Simulation summary

Compound  Space group  Case  Functional  Remark  Result
silicon carbide  P6_3mc  interstitial Ni at the Si core of the vacancy-type Frank partial dislocation, 4H, 1/4[0001] Burgers vector, ⟨11-20⟩ line, (0001) fault, lowest core configuration found, one defect per 12.3 Å of dislocation line  DFT (r2SCAN)  this method missed its lab check in Si; the clean core has a lower form, which was corrected for; the core shifts or is rebuilt, so it depends on the defects' spacing  Eb to the dislocation (Eb > 0 attractive), EF at midgap, q_core = +1, q_bulk = 0 2.40 eV; defect–dislocation interaction energy at defect charge q = +1, with attraction counted as positive 3.48 eV; defect–dislocation interaction energy at defect charge q = 0, with attraction counted as positive 2.43 eV
tantalum metal  Im-3m  Sc solute substituting for Ta at the edge dislocation with Burgers vector 1/2⟨111⟩, b = 1/2⟨111⟩, ξ ∥ ⟨112⟩, (110) glide plane, defect repeated periodically every 8.0 Å along the line  RPBE on PBEsol geometries  the same calculation in r2SCAN missed its lab check  defect–dislocation interaction energy, with attraction counted as positive 0.65 eV